Formula; Symmetry; System; Theory; Remark; Result
3C-carborundum; F4̄3m, cubic; Ca_Si, charge state -1, 1 unpaired electron, free-carrier scattering neglected, defect concentration 1 × 10²⁰ cm⁻³; HSE06 (partly with r²SCAN force constants) + T-matrix and Boltzmann transport; "the same calculation in r2SCAN missed its lab check on dopants that give free carriers; leaves out scattering by the defect's spin or reorientation; from a small supercell, whose images affect the defect strongly"; "mean inverse phonon lifetime at 2 THz from the defect mass difference alone 0.012 ns⁻¹; mean inverse phonon lifetime at 3 THz from the defect mass difference alone 0.071 ns⁻¹; mean inverse phonon lifetime at 4 THz from the defect mass difference alone 0.27 ns⁻¹; mean inverse phonon lifetime at 6 THz from the defect mass difference alone 2.3 ns⁻¹; mean inverse phonon lifetime at 8 THz from the defect mass difference alone 17 ns⁻¹; mean inverse phonon lifetime at 12 THz from the defect mass difference alone 20 ns⁻¹"
cubic diamond (carbon); -; Zn_C, q = -2, n_def = 1 × 10²⁰ cm⁻³, no scattering by free carriers; HSE06 (partly with r²SCAN force constants) + T-matrix and Boltzmann transport; "the same calculation in r2SCAN missed its lab check on dopants that give free carriers; from a small supercell, whose images affect the defect strongly"; "mean inverse phonon lifetime at 4 THz from the defect mass difference alone 1.0 ns⁻¹; mean inverse phonon lifetime at 6 THz from the defect mass difference alone 8.4 ns⁻¹; mean inverse phonon lifetime at 8 THz from the defect mass difference alone 62 ns⁻¹; mean inverse phonon lifetime at 12 THz from the defect mass difference alone 320 ns⁻¹; mean inverse phonon lifetime at 16 THz from the defect mass difference alone 83 ns⁻¹; mean inverse phonon lifetime at 24 THz from the defect mass difference alone 74 ns⁻¹"
β-gallia; C2/m, monoclinic; As_Ga, octahedral Ga site, +2 charge state, free-carrier scattering neglected, defect concentration 1×10²⁰ cm⁻³; PBEsol (partly with r²SCAN force constants) + T-matrix and Boltzmann transport; the same calculation in r2SCAN missed its lab check on dopants that give free carriers; "mean inverse phonon lifetime at 1.5 THz from the defect mass difference alone 0.0029 ns⁻¹; mean inverse phonon lifetime at 2 THz from the defect mass difference alone 0.012 ns⁻¹; mean inverse phonon lifetime at 3 THz from the defect mass difference alone 0.065 ns⁻¹; mean inverse phonon lifetime at 4 THz from the defect mass difference alone 0.45 ns⁻¹; mean inverse phonon lifetime at 6 THz from the defect mass difference alone 0.33 ns⁻¹"
zinc-blende aluminium phosphide; -; O_P, off-centre O configuration, q = +1, n_def = 1 × 10^20 cm^-3, phonon–electron scattering omitted; HSE06 (partly with r²SCAN force constants) + T-matrix and Boltzmann transport; the same calculation in r2SCAN missed its lab check on dopants that give free carriers; "mean inverse phonon lifetime at 1 THz from the defect mass difference alone 0.010 ns⁻¹; mean inverse phonon lifetime at 1.5 THz from the defect mass difference alone 0.054 ns⁻¹; mean inverse phonon lifetime at 2 THz from the defect mass difference alone 0.18 ns⁻¹; mean inverse phonon lifetime at 3 THz from the defect mass difference alone 1.2 ns⁻¹; mean inverse phonon lifetime at 4 THz from the defect mass difference alone 5.9 ns⁻¹; mean inverse phonon lifetime at 6 THz from the defect mass difference alone 15 ns⁻¹"
gallium(III) arsenide (GaAs); -; H_As, q = -2, H relaxed off-site to a vacancy–interstitial-like geometry, no electron–phonon scattering, defect density 1e20 cm⁻³; HSE06 (partly with r²SCAN force constants) + T-matrix and Boltzmann transport; "the same calculation in r2SCAN missed its lab check on dopants that give free carriers; from a small supercell, whose images affect the defect strongly; rough, as an atom is too loosely held to be harmonic"; "mean inverse phonon lifetime at 0.5 THz from the defect mass difference alone 0.011 ns⁻¹; mean inverse phonon lifetime at 1 THz from the defect mass difference alone 0.18 ns⁻¹; mean inverse phonon lifetime at 1.5 THz from the defect mass difference alone 1.0 ns⁻¹; mean inverse phonon lifetime at 2 THz from the defect mass difference alone 4.8 ns⁻¹; mean inverse phonon lifetime at 3 THz from the defect mass difference alone 29 ns⁻¹; mean inverse phonon lifetime at 4 THz from the defect mass difference alone 12 ns⁻¹"
gallium(III) nitride (GaN); -; Mn_Ga, neutral charge state, spin moment 4 μB, defect density 1×10²⁰ cm⁻³; HSE06 (partly with r²SCAN force constants) + T-matrix and Boltzmann transport; "the same calculation in r2SCAN missed its lab check; leaves out scattering by the defect's spin or reorientation; from a small supercell, whose images affect the defect strongly"; "mean inverse phonon lifetime at 1 THz from the defect mass difference alone 0.0019 ns⁻¹; mean inverse phonon lifetime at 1.5 THz from the defect mass difference alone 0.010 ns⁻¹; mean inverse phonon lifetime at 2 THz from the defect mass difference alone 0.033 ns⁻¹; mean inverse phonon lifetime at 3 THz from the defect mass difference alone 0.19 ns⁻¹; mean inverse phonon lifetime at 4 THz from the defect mass difference alone 0.87 ns⁻¹; mean inverse phonon lifetime at 6 THz from the defect mass difference alone 6.8 ns⁻¹"
elemental silicon (Si); -; Pt_Si, charge state +1, 1 unpaired electron, free-carrier scattering neglected, defect concentration 1 × 10²⁰ cm⁻³; HSE06 (partly with r²SCAN force constants) + T-matrix and Boltzmann transport; "the same calculation in r2SCAN missed its lab check on dopants that give free carriers; leaves out scattering by the defect's spin or reorientation; rough, as its electronic state depends on the k-points"; "mean inverse phonon lifetime at 1 THz from the defect mass difference alone 1.3 ns⁻¹; mean inverse phonon lifetime at 1.5 THz from the defect mass difference alone 11 ns⁻¹; mean inverse phonon lifetime at 2 THz from the defect mass difference alone 130 ns⁻¹; mean inverse phonon lifetime at 3 THz from the defect mass difference alone 150 ns⁻¹; mean inverse phonon lifetime at 4 THz from the defect mass difference alone 76 ns⁻¹; mean inverse phonon lifetime at 6 THz from the defect mass difference alone 73 ns⁻¹"
c-boron monophosphide; -; Cl_P, q = +2, n_def = 1 × 10²⁰ cm⁻³, no scattering by free carriers; HSE06 (partly with r²SCAN force constants) + T-matrix and Boltzmann transport; "the same calculation in r2SCAN missed its lab check on dopants that give free carriers; from a small supercell, whose images affect the defect strongly"; "mean inverse phonon lifetime at 1.5 THz from the defect mass difference alone 0.00071 ns⁻¹; mean inverse phonon lifetime at 2 THz from the defect mass difference alone 0.0023 ns⁻¹; mean inverse phonon lifetime at 3 THz from the defect mass difference alone 0.013 ns⁻¹; mean inverse phonon lifetime at 4 THz from the defect mass difference alone 0.047 ns⁻¹; mean inverse phonon lifetime at 6 THz from the defect mass difference alone 0.43 ns⁻¹; mean inverse phonon lifetime at 8 THz from the defect mass difference alone 2.4 ns⁻¹"
zinc(II) selenide (ZnSe); -; Sn_Zn, q = +2, n_def = 1 × 10²⁰ cm⁻³, no scattering by free carriers; r²SCAN + T-matrix and Boltzmann transport; "this method missed its lab check on dopants that give free carriers; the change in the bonds probably reaches beyond the atoms calculated"; "mean inverse phonon lifetime at 0.5 THz from the defect mass difference alone 0.013 ns⁻¹; mean inverse phonon lifetime at 1 THz from the defect mass difference alone 0.37 ns⁻¹; mean inverse phonon lifetime at 1.5 THz from the defect mass difference alone 7.2 ns⁻¹; mean inverse phonon lifetime at 2 THz from the defect mass difference alone 20 ns⁻¹; mean inverse phonon lifetime at 3 THz from the defect mass difference alone 11 ns⁻¹"
IGZO (ZnInGaO₄); R3m, rhombohedral; B_Ga, ordered model, q = +2, B relaxed off-site, without phonon–carrier scattering, n_def = 1×10²⁰ cm⁻³; r²SCAN + T-matrix and Boltzmann transport; "this method missed its lab check on dopants that give free carriers; the real, disordered material conducts heat much less well"; "mean inverse phonon lifetime at 0.5 THz from the defect mass difference alone 0.0040 ns⁻¹; mean inverse phonon lifetime at 1 THz from the defect mass difference alone 0.059 ns⁻¹; mean inverse phonon lifetime at 1.5 THz from the defect mass difference alone 0.29 ns⁻¹; mean inverse phonon lifetime at 2 THz from the defect mass difference alone 0.81 ns⁻¹; mean inverse phonon lifetime at 3 THz from the defect mass difference alone 1.4 ns⁻¹; mean inverse phonon lifetime at 4 THz from the defect mass difference alone 4.0 ns⁻¹"
cubic BAs; F-43m; Sb on B's site, charge +1, 1 unpaired electron, no free-carrier scattering, 1e20 defects/cm³; HSE06 (partly with r²SCAN force constants) + T-matrix and Boltzmann transport; "the same calculation in r2SCAN missed its lab check on dopants that give free carriers; leaves out scattering by the defect's spin or reorientation; from a small supercell, whose images affect the defect strongly"; "mean inverse phonon lifetime at 1.5 THz from the defect mass difference alone 0.60 ns⁻¹; mean inverse phonon lifetime at 2 THz from the defect mass difference alone 2.5 ns⁻¹; mean inverse phonon lifetime at 3 THz from the defect mass difference alone 35 ns⁻¹; mean inverse phonon lifetime at 4 THz from the defect mass difference alone 130 ns⁻¹; mean inverse phonon lifetime at 6 THz from the defect mass difference alone 37 ns⁻¹; mean inverse phonon lifetime at 8 THz from the defect mass difference alone 47 ns⁻¹"
bixbyite indium sesquioxide; Ia3̄, cubic; Pd_In, In(S₆) site, q = +1, without phonon-carrier scattering, n_def = 1e20 cm⁻³; r²SCAN + T-matrix and Boltzmann transport; this method missed its lab check on dopants that give free carriers; "mean inverse phonon lifetime at 0.5 THz from the defect mass difference alone 8.4e-05 ns⁻¹; mean inverse phonon lifetime at 1 THz from the defect mass difference alone 0.0014 ns⁻¹; mean inverse phonon lifetime at 1.5 THz from the defect mass difference alone 0.0075 ns⁻¹; mean inverse phonon lifetime at 2 THz from the defect mass difference alone 0.029 ns⁻¹; mean inverse phonon lifetime at 3 THz from the defect mass difference alone 0.47 ns⁻¹; mean inverse phonon lifetime at 4 THz from the defect mass difference alone 0.54 ns⁻¹"
indium(III) phosphide (InP); -; Fe_In, neutral charge state, spin moment 5 μB, defect density 1×10²⁰ cm⁻³; HSE06 (partly with r²SCAN force constants) + T-matrix and Boltzmann transport; "the same calculation in r2SCAN missed its lab check; leaves out scattering by the defect's spin or reorientation"; "mean inverse phonon lifetime at 0.5 THz from the defect mass difference alone 0.012 ns⁻¹; mean inverse phonon lifetime at 1 THz from the defect mass difference alone 0.22 ns⁻¹; mean inverse phonon lifetime at 1.5 THz from the defect mass difference alone 1.6 ns⁻¹; mean inverse phonon lifetime at 2 THz from the defect mass difference alone 9.4 ns⁻¹; mean inverse phonon lifetime at 3 THz from the defect mass difference alone 57 ns⁻¹"
aluminium nitride (AlN); -; B_Al, neutral charge state, defect density 1×10²⁰ cm⁻³; HSE06 (partly with r²SCAN force constants) + T-matrix and Boltzmann transport; the same calculation in r2SCAN missed its lab check; "mean inverse phonon lifetime at 2 THz from the defect mass difference alone 0.040 ns⁻¹; mean inverse phonon lifetime at 3 THz from the defect mass difference alone 0.20 ns⁻¹; mean inverse phonon lifetime at 4 THz from the defect mass difference alone 0.60 ns⁻¹; mean inverse phonon lifetime at 6 THz from the defect mass difference alone 3.1 ns⁻¹; mean inverse phonon lifetime at 8 THz from the defect mass difference alone 18 ns⁻¹; mean inverse phonon lifetime at 12 THz from the defect mass difference alone 64 ns⁻¹"
monoclinic zirconium oxide; -; Mg_Zr, q = -2, n_def = 1 × 10²⁰ cm⁻³, no scattering by free carriers; PBEsol (partly with r²SCAN force constants) + T-matrix and Boltzmann transport; "the same calculation in r2SCAN missed its lab check on dopants that give free carriers; the host's anharmonic force constants fit less well than usual"; "mean inverse phonon lifetime at 1.5 THz from the defect mass difference alone 0.26 ns⁻¹; mean inverse phonon lifetime at 2 THz from the defect mass difference alone 0.78 ns⁻¹; mean inverse phonon lifetime at 3 THz from the defect mass difference alone 4.4 ns⁻¹; mean inverse phonon lifetime at 4 THz from the defect mass difference alone 12 ns⁻¹; mean inverse phonon lifetime at 6 THz from the defect mass difference alone 52 ns⁻¹; mean inverse phonon lifetime at 8 THz from the defect mass difference alone 55 ns⁻¹"
wurtzite beryllia; -; P_O, q = -1, n_def = 1 × 10²⁰ cm⁻³, no scattering by free carriers; PBEsol (partly with r²SCAN force constants) + T-matrix and Boltzmann transport; "the same calculation in r2SCAN missed its lab check on dopants that give free carriers; the change in the bonds probably reaches beyond the atoms calculated"; "mean inverse phonon lifetime at 3 THz from the defect mass difference alone 0.16 ns⁻¹; mean inverse phonon lifetime at 4 THz from the defect mass difference alone 0.57 ns⁻¹; mean inverse phonon lifetime at 6 THz from the defect mass difference alone 4.2 ns⁻¹; mean inverse phonon lifetime at 8 THz from the defect mass difference alone 25 ns⁻¹; mean inverse phonon lifetime at 12 THz from the defect mass difference alone 36 ns⁻¹; mean inverse phonon lifetime at 16 THz from the defect mass difference alone 42 ns⁻¹"